formula & space group & case & method & remark & γ$_{surf}$ [J m⁻²] & experiment \\
\hline
rhombohedral ordered MgTe$_{0.25}$Se$_{0.75}$ & R3m, no. 160 & (11-20) face, film thickness 4.3 Å & PET-OMAD-S (machine-learned potential) & - & 0.36 & - \\
B2 TiZn & Pm-3m, no. 221 & (110) face, film thickness 4.4 Å & GGA-PBEsol & - & 1.98 & - \\
tetragonal RuCuAl$_{2}$ & P4/mmm, no. 123 & (110) face, film thickness 4.3 Å & PET-OMat-S (machine-learned potential) & - & 1.68 & - \\
trigonal InGa$_{2}$SbAs$_{2}$ & P3m1, no. 156 & (11-20) face, film thickness 8.6 Å & r²SCAN & doubtful: it includes the strain energy of another functional's geometry & 0.54 & - \\
rhombohedral ZrTiC & R3m, no. 160 & (11-20) face, film thickness 6.4 Å & PW91 & doubtful: it includes the strain energy of another functional's geometry & 2.64 & - \\
double perovskite Cs2AgInF6 & Fm-3m & (110) surface, 12.7 Å film & PET-OMAD-S (machine-learned potential) & - & 0.29 & - \\
HfZrC2 & P4/mmm & (110) surface, 7.0 Å film & PET-OMAD-S (machine-learned potential) & - & 1.87 & - \\
WMoN2 & P3m1 & (11-20) surface, 7.3 Å film & GGA-PBEsol & - & 1.59 & - \\
tetragonal Ti$_{4}$O$_{5}$ & I4/m, no. 87 & (100) face, film thickness 10.0 Å & MACE-MPA-0 (machine-learned potential) & - & 1.15 & - \\
L10 PdAu & P4/mmm & (110) surface, 12.0 Å film & LDA & - & 1.96 & - \\
trigonal Na$_{2}$LiF$_{3}$ & P-3m1, no. 164 & (10-10) face, film thickness 8.2 Å & WC & - & 0.81 & - \\
D022 TaAl3 & I4/mmm & (100) surface, 15.3 Å film & PET-MAD-S 1.6 (machine-learned potential) & - & 2.19 & - \\
α-cristobalite SiO$_{2}$ & - & (001) face, film thickness 7.1 Å & r²SCAN & - & 2.22 & SiO2 (amorphous): mean surface energy 0.259 J/m² (296 K, heat of solution) \\
cubic PdPt$_{3}$ & Pm-3m, no. 221 & (111) face, film thickness 4.6 Å & GGA-PBE & - & 1.52 & - \\
GeSiO4 & Pmn21 & (100) surface, 5.6 Å film & SevenNet-0+D3(BJ) (machine-learned potential) & - & 1.10 & - \\
trigonal AuAg$_{2}$ & P-3m1, no. 164 & (10-11) face, film thickness 4.8 Å & PET-OMat-S (machine-learned potential) & - & 0.68 & - \\
rock-salt SnSe & Fm-3m, no. 225 & (001) face, film thickness 9.0 Å & r²SCAN & - & 0.26 & - \\
hexagonal RuNiSi & P-62m, no. 189 & (10-10) face, film thickness 11.5 Å & PET-OMat-S (machine-learned potential) & - & 2.06 & - \\
NaCl & - & (110) face, film thickness 7.9 Å & GGA-PBE & doubtful: it includes the strain energy of another functional's geometry & 0.34 & NaCl (Fm-3m): surface energy 0.3 J/m² (in air, splitting) \\
orthorhombic LiTaO$_{3}$ & Cmcm, no. 63 & (010) face, film thickness 15.0 Å & MACE-MPA-0 (machine-learned potential) & - & 2.66 & - \\
orthorhombic FeTeSe & Pmn2$_{1}$, no. 31 & (100) face, film thickness 9.4 Å & PET-OMAD-S (machine-learned potential) & - & 1.09 & - \\
rhombohedral ordered In$_{0.6}$Ga$_{0.4}$P$_{0.8}$As$_{0.2}$ & R3m, no. 160 & (11-20) face, film thickness 6.2 Å & LDA & doubtful: it includes the strain energy of another functional's geometry & 0.85 & - \\
tetragonal CuPN$_{2}$ & I-42d, no. 122 & (110) face, film thickness 9.3 Å & PBE+D4 & doubtful: it includes the strain energy of another functional's geometry & 1.91 & - \\
orthorhombic LaLuO$_{3}$ & - & (100) face, film thickness 12.0 Å & PBE+D3(BJ) & doubtful: it includes the strain energy of another functional's geometry & 1.33 & - \\
Pb2Si3C5 & C2 & (100) surface, 11.2 Å film & GGA-PBE & - & 1.28 & - \\
β-Co & - & (001) face, film thickness 3.5 Å & GGA-PBEsol & - & 2.88 & Co (Fm-3m): mean surface energy 2.282 J/m² (high temperature, near melting point) \\
orthorhombic In$_{2}$Ga & Fmmm, no. 69 & (010) face, film thickness 7.2 Å & PET-OMAD-S (machine-learned potential) & doubtful & 0.40 & - \\
tetragonal CuZnAl$_{4}$ & I422, no. 97 & (100) face, film thickness 6.2 Å & GGA-PBE & - & 0.91 & - \\
B-Ta$_{2}$O$_{5}$ & - & (001) face, film thickness 8.0 Å & GGA-PBEsol & - & 1.63 & - \\
orthorhombic CoNiB$_{2}$ & Amm2, no. 38 & (010) face, film thickness 5.8 Å & PET-OMat-S (machine-learned potential) & - & 2.73 & - \\
cubic Ru$_{3}$Sb & Pm-3m, no. 221 & (111) face, film thickness 4.5 Å & RPBE & doubtful: it includes the strain energy of another functional's geometry & 0.88 & - \\
hexagonal ZnSe & - & (10-10) face, film thickness 10.5 Å & GGA-PBE & - & 0.28 & ZnSe (F-43m): surface energy 0.6 J/m² ((110) face, fracture energy, fracture experiments) \\